DFT results

gaseous WOCl4(C2H4), name: tetrachloro(ethylene)oxotungsten / ωB97X-D3(BJ) / Hirshfeld charge on the W atom 0.67 e / Hirshfeld charge on the O atom -0.22 e / Hirshfeld charge on each Cl atom -0.12 e / Hirshfeld charge on the ethylene ligand 0.03 e
gaseous BH2(SMe), name: (methanethiolato)borane / B2GP-PLYP-D3(BJ)//ωB97X-D3(BJ) (remark: not checked against measurements) / vertical ionization energy 10.10 eV / adiabatic ionization energy 9.62 eV
underdense amorphous InGaZnO₄ of density 5.24 g/cm³, O atom (bonded to 1 Ga and 2 Zn; 3.40 Å from the defect) at an O vacancy holding one H (charge -1; as H on metal; the missing O was bonded to 2 Ga and 2 Zn; nearest metals Ga at 1.8 Å, Zn at 2.5 Å, Ga at 2.9 Å, In at 3.3 Å and Zn at 3.5 Å) / DFT-r2SCAN (remark: not checked against measurements; a learned potential made the glass; it may ionize in a larger cell; metals trap two of the electrons, and in HSE06 such forms are almost never as stable as charge +1; includes a lasting rearrangement of the glass; without the cell's charged background, about 0.2 eV higher per unit of positive charge; with the core hole its sign may differ) / initial-state O 1s binding-energy shift (relative to its element's mean in the defect-free film) -0.47 eV / initial-state O 1s binding-energy shift (relative to the same atom without the defect) 0.04 eV
Si₃N₄(0001) (β phase, NH₂: 6.0 nm⁻², NH: 6.0 nm⁻²), Sn atom (bonded to 4 Cl, and to N of the surface) of intact adsorbed SnCl4, adsorbate coverage of 0.67 per nm² / PBEsol ΔSCF on r²SCAN+rVV10 geometries (remark: not checked against measurements; less sure, as electrons probably drifted into a level that the hole pulls down) / core-level Sn 3d5/2 binding-energy shift (relative to Sn bonded to 4 Cl in gaseous SnCl4) -3.23 eV